Calculated properties

transition-state theory on r2SCAN+rVV10 (no better than guessing on published processes) gives the initial uptake of bis(2,4-dimethylpentadienyl)ruthenium after the inhibitor acetic acid (100 Pa; a full layer wherever it stays) on Ru(0001) (clean) vs. a-SiO2 (4.1 OH nm⁻²) (precursor at 10 Pa) (remark: this method missed its lab check on sticking probabilities; first steps on ideal surfaces, not a film's selectivity; one patch of a glass that a learned potential made; the slab has a lower form; this approach missed its lab check on selectivity; uptake on Ru(0001) is rough; uptake on SiO2 is rough) a lg of the substrate-to-substrate uptake rate ratio, Ru(0001) divided by SiO2, T = 150 °C of -35.8 and a lg of the substrate-to-substrate uptake rate ratio, Ru(0001) divided by SiO2, T = 250 °C of -29.2.